Calculated properties

DFT-r2SCAN run on AgPdPtF6 in P42nm finished: TC = 112 K, mean-field estimate of the ordering temperature = 142 K, Curie–Weiss temperature = 142 K, bandwidth of the spin-wave dispersion = 121 meV, spin stiffness D = 431 meV Å², exchange stiffness coefficient = 1.3 pJ/m